Calculated properties

When the ligand transfer O* + BBr3 → O-BBr2* + Br*, which hands Br to a top Si atom (originally bonded to 4 O) on amorphous SiO₂ presenting 1.4 free OH per nm² (1.45 nm² surface cell) is calculated with transition-state theory on HSE06-D3(BJ)//r²SCAN+rVV10 (remark: not checked against measurements; one patch of a glass that a learned potential made; the site is in a strained three-membered ring; the surface is metastable, as it has a lower form), the lg(r/s⁻¹) per free surface site at 150 °C, starting from the gas at a pressure of 1 Torr is 3.5, the lg(r/s⁻¹) per free surface site at 250 °C, starting from the gas at a pressure of 1 Torr is 3.0, the lg(r/s⁻¹) per free surface site at 350 °C, starting from the gas at a pressure of 1 Torr is 2.7, the log10 k (k in s⁻¹) at 150 °C, starting from the adsorbed state is 8.9, the log10 k (k in s⁻¹) at 250 °C, starting from the adsorbed state is 9.6 and the log10 k (k in s⁻¹) at 350 °C, starting from the adsorbed state is 10.1.
When the etch step (*Ge)SiCl3 + H2O(g) → *GeH + SiCl3(OH)(g) (H2O breaking the last Si-Ge back bond) on Ge(111):H (1 H per top Ge) (1.25 nm² surface cell) is calculated with transition-state theory on HSE06-D3(BJ)//r²SCAN+rVV10 (remark: r2SCAN+rVV10 missed its lab check on barriers), the log10 of the rate of passage through the TS in s⁻¹ per free site from the gas-phase reactant at 1 Torr and 25 °C is -23.8, the log10 of the rate of passage through the TS in s⁻¹ per free site from the gas-phase reactant at 1 Torr and 250 °C is -12.7, the log10 of the rate of passage through the TS in s⁻¹ per free site from the gas-phase reactant at 1 Torr and 600 °C is -6.7, the log₁₀ of the surface reaction rate constant k (s⁻¹) from the adsorbed state at 25 °C is -18.2 and the log₁₀ of the surface reaction rate constant k (s⁻¹) from the adsorbed state at 250 °C is -6.2.